DFT results

(100)-oriented Ga2Zn3Ag2 surface (C2/m), film 4.3 angstroms in thickness by DFT-HSE06 => work function 4.18 eV
Ba2InPbP (P21/m), (010) surface, 7.1 Å film by DFT-PBEsol => work function 3.54 eV
SnPd4Ba2Sb3 (C222), substitutional Ni impurity at the Pd site (site 2 of 3), site fraction 1/12 by DFT-HSE06 => average DOS within approximately ±0.4 eV of the Fermi level 0.426 states/eV per atom
(100)-oriented CuAgMg4 surface (I422), film 6.5 angstroms in thickness by DFT-HSE06 (remark: doubtful: it includes the strain energy of another functional's geometry) => surface energy σ 0.98 J/m2
rock-salt SnTe (Fm-3m), (11-20) surface, 8.9 Å film by vdW-DF2 => IP 4.71 eV
Co2ZrBSi (I4mm), substitutional Zn impurity at the Co site, site fraction 1/10 by DFT-HSE06 => average DOS within approximately ±0.4 eV of the Fermi level 0.299 states/eV per atom
InTi4SbN2 (P-6m2), neutral In on the Sb site, 32-atom supercell, referenced to the pure elements by DFT-PBEsol => formation energy 0.06 eV
Nb2Mn3Pt (P63/mmc), Pd substituting for Pt, 1 in 6 by DFT-r2SCAN => cell length a 4.782 Å, c-axis length 8.304 Å, doped-site bond distance d_avg, averaged over the 12 nearest neighbours 2.686 Å, volumetric strain based on volume per atom -0.073 %
SrLa2Cu4Ag2 (Amm2) by DFT-PBEsol => average DOS within approximately ±0.4 eV of the Fermi level 0.610 states/eV per atom, enthalpy of mixing ΔH_mix from the P6/mmm end members SrLa2Cu6 and SrLa2Ag6 15.03 meV/atom
GaIn2BiS6 (P2_1/m) by DFT-PBEsol => calculated E_g 1.73 eV
MnGeS4 (C2/m), 2D sheet, layer count 1 by PBEsol+DMFT => max. long-lived d moment (PM state) 2.994 μB, largest instantaneous d-shell magnetic moment 3.249 μB
Cu2Pd7Ni (Amm2) by DFT-HSE06 => total magnetic moment per atom 0.32 μB/atom
Al5FeHf (P4/mmm), substitutional Mo impurity at the Fe site, site fraction 1/4 by DFT-HSE06 => substitutional energy 0.52 eV
TiHf3N (Pm-3m) by DFT-PBEsol => average DOS within approximately ±0.4 eV of the Fermi level 0.896 states/eV per atom, arithmetic mean of the Voigt and Reuss shear moduli 94.48 GPa, VRH Young's modulus 237.0 GPa, elastic constant C11 277.8 GPa, elastic constant C12 102.2 GPa, elastic constant C44 99.20 GPa
SnCu2MgTe4 (I-42m) by DFT-HSE06 (remark: doubtful) => calculated maximum bandgap in the neighbourhood of the Fermi energy 0.986 eV
spinel nickel orthogermanate, substitutional Se impurity at the Ni site, 25% Se-doped by r2SCAN+rVV10 (remark: doubtful: the cell's symmetry or starting geometry may have kept it from a lower structure) => net spin magnetisation per cell 4 μB, largest local spin magnetic moment μ_spin 1.636 μB
Ru6MgAs4 (P-6m2), neutral Ru monovacancy (11-fold site), supercell size: 33 atoms by DFT-r2SCAN => average outward movement of the atoms coordinating the defect site -0.048 Å, max. displacement of host atoms 0.181 Å
VTaO5 (Pmc2_1) by GW (G0W0@r2SCAN) => calculated maximum bandgap in the neighbourhood of the Fermi energy 3.049 eV, calculated E_LUMO − E_HOMO 3.049 eV
Zr3GeO8 (I-42m) by DD-PBE0 => calculated maximum bandgap in the neighbourhood of the Fermi energy 6.129 eV, calculated E_LUMO − E_HOMO 6.129 eV
GaCoGe (F-43m) by DFT (LDA) (remark: doubtful: it includes the strain energy of another functional's geometry) => ΔE_f -0.17 eV/atom
Ta3Hf2, slab model of the (001) surface, parent-cubic {433} orientation, thickness of about 9 Å, with replacement of the outermost hafnium by titanium by DFT-PBEsol => average DOS within approximately ±0.2 eV of the Fermi level 1.328 states/eV per atom
Ga4Cu2P2SeS3 (C2) by DFT-HSE06 => arithmetic mean of the Voigt and Reuss shear moduli 41.00 GPa, VRH Young's modulus 104.8 GPa, enthalpy of mixing ΔH_mix from the I-4m2 end members CuGa2PSe2 and CuGa2PS2 1.058 meV/atom, Voigt-Reuss-Hill Poisson ratio ν_VRH 0.278, polycrystalline longitudinal sound velocity 5.472 km s⁻¹, isotropic aggregate V_S 3.033 km s⁻¹
Y8As4P3S (R-3m), neutral As on the P site, supercell size: 32 atoms by r2SCAN+SOC => average DOS within approximately ±0.4 eV of the Fermi level 0.162 states/eV per atom
AlRh2Mn (Fm-3m) by DFT (LDA) => average DOS within approximately ±0.2 eV of the Fermi level 0.613 states/eV per atom, average Fermi velocity 2.006 10⁵ m/s, spin polarization near E_F 86.68 %, largest local spin magnetic moment μ_spin 3.420 μB
pyroxene CoSrGe2O6 by rigid-ion Morse (force field) => bulk modulus B 85 GPa
Rh3La2Ge (R-3m), substitutional As impurity at the Ge site, site fraction 1/4 by N12 (remark: doubtful: it includes the strain energy of another functional's geometry) => substitutional energy -0.06 eV
anti-CdI2-type CTa2 by DFT-PBEsol => average DOS within approximately ±0.2 eV of the Fermi level 0.239 states/eV per atom, average Fermi velocity 4.427 10⁵ m/s
SnAuAg2 (Cmcm) by PET-OMat-S (machine-learned potential) => ΔE_f -0.03 eV/atom
Hf4ScN5 (C2/m), substitutional O impurity at the N site (site 1 of 3), site fraction 1/15 by MACE-MPA-0 (machine-learned potential) => substitutional energy -1.03 eV
Mo2Ta3 (R-3m), neutral Mo monovacancy, supercell size: 35 atoms by DFT-PBEsol => average DOS within approximately ±0.4 eV of the Fermi level 0.753 states/eV per atom
NiAu4Sn10 (R-3m), (0001) surface, 19.9 Å film by MACE-MPA-0 (machine-learned potential) => surface energy σ 0.33 J/m2
(111)-oriented Cs2PoI6 surface (Fm-3m), film 6.8 angstroms in thickness by GAM => surface energy σ 0.06 J/m2